{"formula": "V4AgCuC2", "sg": "P-6m2", "xc": "HISS", "computed band-gap energy [eV]": 0.00}